| Compound | Case | Functional | Remark | Result |
|---|---|---|---|---|
| TiO2 in the anatase structure with 1 Ti vacancy accompanying 4 Ti-site V per 12 formula units | lowest-energy configuration found, relaxed to zero stress, space group P1, parent anatase axes with a ≤ b, single domain at 0 K and constant strain | DFT-LDA | the same calculation in r2SCAN+rVV10 missed its lab check; the cell is polar, so this may be a frozen ferroelectric's response | large-signal ε_r (E ∥ a, ±1 MV/cm) 57.1; a-axis polarisation induced by a field of 1 MV/cm in the less polarisable sense 4.92 μC/cm²; volumetric energy density on charging to 1 MV cm⁻¹ in the dielectrically stiffer sense along a 2.40 J/cm³; electric-field-induced polarisation at 1 MV/cm along the softer of the ±a directions 5.02 μC/cm²; volumetric energy density on charging to 1 MV cm⁻¹ in the dielectrically softer sense along a 2.46 J/cm³ |
| BaTiO3/BaZrO3 superlattice (perovskite structure, (001) orientation) | 2 and 2 cation planes in turn, stress-free, space group Pnc2, pseudocubic axes a ≤ b, single domain at 0 K and fixed strain | DFT-LDA | the same calculation in r2SCAN+rVV10 missed its lab check; the cell is polar, so this may be a frozen ferroelectric's response | relative permittivity perpendicular to the layers, evaluated between ±1 MV/cm 55.2; field-induced out-of-plane polarization at 1 MV/cm 4.80 μC/cm²; energy storage density at 1 MV/cm perpendicular to the layers 2.37 J/cm³ |
| perovskite GdScO3 | (110) film at 0% biaxial strain, space group P-1, pseudocubic axes a ≤ b, single domain at 0 K and fixed strain | GGA-PBEsol | not checked against measurements | secant permittivity along the film normal between ±1 MV/cm 28.2; out-of-plane induced polarization at 1 MV/cm 2.41 μC/cm²; out-of-plane energy storage density at 1 MV/cm 1.20 J/cm³ |